Formula, Symmetry, Case, Functional, Remark, Result
Li2MgGeS4, No. 82, "neutral S_Ge center, periodic cell with 32 atoms", HSE06, -, calculated widest band gap in the vicinity of the Fermi level 1.446 eV; calculated E_gap (HOMO-LUMO) 1.446 eV
Cu2WO5, C2/m, "S substituting for O (4-fold site), 1 in 20", HSE06, doubtful, calculated widest band gap in the vicinity of the Fermi level 2.387 eV
ordered TiSnS0.5Se3.5, No. 156, "neutral V_Se center (site 3 of 7), periodic cell with 36 atoms", PBE0+SOC, -, calculated widest band gap in the vicinity of the Fermi level 1.091 eV; calculated E_gap (HOMO-LUMO) 1.091 eV
SnGe7Se7Te, Pm, -, LDA, -, calculated widest band gap in the vicinity of the Fermi level 0.637 eV; calculated E_gap (HOMO-LUMO) 0.637 eV
AgAlSiSe4, No. 82, "Zn_Ag center, 1/5 substitution", HSE06, -, calculated widest band gap in the vicinity of the Fermi level 2.515 eV; calculated E_gap (HOMO-LUMO) 0.000 eV
NaGaGeO4, I-4, "Sn substituting for Ga, 1 in 5", DD-RSH-CAM, -, calculated widest band gap in the vicinity of the Fermi level 4.472 eV; calculated E_gap (HOMO-LUMO) 2.252 eV; net spin magnetic moment per cell 1 Bohr magnetons; maximum spin magnetic moment on a single atom 0.146 Bohr magnetons
SiS2, No. 14, "In_Si center, 1/12 substitution", r2SCAN0, -, calculated widest band gap in the vicinity of the Fermi level 3.619 eV; calculated E_gap (HOMO-LUMO) 0.997 eV; net spin magnetic moment per cell 1 Bohr magnetons; maximum spin magnetic moment on a single atom 0.427 Bohr magnetons
InGa2Al3P6, No. 115, -, r2SCAN+rVV10, -, calculated widest band gap in the vicinity of the Fermi level 1.816 eV; calculated E_gap (HOMO-LUMO) 1.816 eV